| Crystal | Space group | Case | Theory | Bulk modulus [GPa] |
|---|---|---|---|---|
| KNaSe | P4/nmm, #129 | on the lattice of NaAgSe | DFT (PBEsol) | 68 |